With rev-vdW-DF2, we obtain for gaseous W(dmamp)2(NtBu)2 (from the crystal with space group P-1, 2 formula units per primitive cell) a molecular dipole moment of 2.23 D, a lowest harmonic wavenumber of 17 cm⁻¹, a mean W-N bond length of 2.001 angstrom and a mean W-O bond length of 1.957 angstrom.

Calculations on the DEA reaction of an isolated Rh(N2) molecule yielding Rh⁻ and neutral N2 with r2SCAN-D4//ωB97X-D3(BJ) (remark: not checked against measurements; an atom's spin-orbit lowering may be too small) yield a thermodynamic threshold (T = 0 K) of 0.02 eV.

With r2SCAN+rVV10, we obtain for 1H-MoSe2 monolayer, free-standing, with one top-side Se point vacancy and one Ca atom (adsorbed from above, 80-atom sheet supercell) a top filled electronic level, measured from the vacuum level on the side where the atom sits of -4.69 eV and an E_LUMO vs. vacuum level on the side with the atom of -3.81 eV.

With r2SCAN+rVV10, we obtain for GaN with 50% cation-site Lu doping in the layered-hexagonal (h-BN-type) phase, layers held planar (zero stress, one Ga24Lu24N48 special quasirandom structure (SQS)) an effective coordination number around Ga of 3.8, an average length of bonds to Ga of 2.005 angstrom, an effective coordination number around Lu of 4.7, an average length of bonds to Lu of 2.230 angstrom, an effective coordination number around N of 4.0 and an average length of bonds to N of 2.102 angstrom.